Computed values

RPBE gives H* on clean RuO2(110) (coverage 0.85 per nm²) (remark: the slab's magnetism is unchecked) a length of the shortest adsorbate-to-surface H-O bond of 0.97 Å.
r2SCAN+rVV10 gives atomic H adsorbed on bare bixbyite In2O3(111) (coverage 0.56 per nm²) (remark: a self-trapped state could be lower; the gap nearly closes, so it's sensitive to the cell and method) a length of the shortest adsorbate-to-surface H-O bond of 0.96 Å.
r2SCAN+rVV10 gives atomic H adsorbed on fluorinated anatase TiO2(001), with 4.7 terminal F per nm² (coverage 0.78 per nm²) (remark: a self-trapped state could be lower; the gap nearly closes, so it's sensitive to the cell and method; distant slab atoms move, so it may depend on the cell's size; the real surface's reconstruction is left out) a length of the shortest adsorbate-to-surface H-O bond of 0.97 Å.
r2SCAN+rVV10 predicts that atomic H adsorbed on bare β-Ga2O3(010) (coverage 0.73 per nm²) (remark: a self-trapped state could be lower; the gap nearly closes, so it's sensitive to the cell and method; the surface is metastable, as it has a lower form) has a length of the shortest adsorbate-to-surface H-O bond of 1.05 Å.